Q: What does r2SCAN+rVV10 give for the tetragonal WSi2 (001)/hexagonal Pr (0001) interface?
A: The ideal work of separation (W_sep) is 3.48 J m-2, the shortest nearest-neighbour distance across the interface is 2.89 angstrom and the Φ(WSi2) − Φ(Pr) is 1.23 eV.

Task: estimate the r2SCAN+rVV10 result for the half-Heusler HoNiSb (100)/orthorhombic RuAs2 (101) interface.
Answer: ideal work of separation (W_sep) 2.41 J m-2, shortest nearest-neighbour distance across the interface 2.37 angstrom and interface dipole barrier -1.31 eV

Q: What does r2SCAN+rVV10 give for the monoclinic CuAl (11-2)/chalcopyrite CuInTe2 (110) interface (remark: this method failed a lab check: work of separation)?
A: The ideal work of separation (W_sep) is 1.19 J m-2.

Task: estimate the r2SCAN+rVV10 result for the tetragonal HfO2 (100)/cubic Dy2O3 (110) interface.
Answer: ideal work of separation (W_sep) 3.31 J m-2, shortest nearest-neighbour distance across the interface 2.08 angstrom and interface dipole barrier 1.17 eV

Q: What does r2SCAN+rVV10 give for the rhombohedral As (0001)/rhombohedral YI3 (0001) interface (remark: this method failed a lab check: work of separation)?
A: The ideal work of separation (W_sep) is 0.20 J m-2.

Q: What does r2SCAN+rVV10 give for the orthorhombic Sb2Se3 (101)/monoclinic Ga2Se3 (010) interface?
A: The ideal work of separation (W_sep) is 0.29 J m-2, the shortest nearest-neighbour distance across the interface is 2.56 angstrom and the interface dipole barrier is -0.56 eV.

Q: What does r2SCAN+rVV10 give for the tetragonal TiAl (110)/B2 VTc (110) interface?
A: The ideal work of separation (W_sep) is 4.18 J m-2, the shortest nearest-neighbour distance across the interface is 2.32 angstrom and the Φ(TiAl) − Φ(VTc) is -0.74 eV.

Task: estimate the r2SCAN+rVV10 result for the fcc Au (100)/monoclinic SrBi2O4 (100) interface (remark: this method failed a lab check: work of separation).
Answer: ideal work of separation (W_sep) 0.67 J m-2

Task: estimate the r2SCAN+rVV10 result for the tetragonal Pb2ZrTiO6 (110) [perovskite (100)]/rock-salt MgO (100) interface.
Answer: ideal work of separation (W_sep) 2.17 J m-2, shortest nearest-neighbour distance across the interface 2.08 angstrom and interface dipole barrier 0.29 eV

Q: What does r2SCAN+rVV10 give for R-3m RbLaO2(10-14) on Pnma Sr2Ge(001)?
A: The ideal work of separation (W_sep) is 0.59 J m-2, the shortest nearest-neighbour distance across the interface is 2.41 angstrom and the interface dipole barrier is -1.06 eV.

Q: What does r2SCAN+rVV10 give for P6422 TaSi2(0001) on Pm-3m FeNi3(111)?
A: The ideal work of separation (W_sep) is 4.74 J m-2, the shortest nearest-neighbour distance across the interface is 2.28 angstrom and the Φ(TaSi2) − Φ(FeNi3) is -0.80 eV.

Task: estimate the r2SCAN+rVV10 result for the Ni (111)/rutile-type IrO2 (101) interface (remark: this method failed its lab check).
Answer: separation work 2.88 J m-2, interfacial work of adhesion (bounded above by 2γ of the metal) 2.88 J m-2 and contact angle 80 °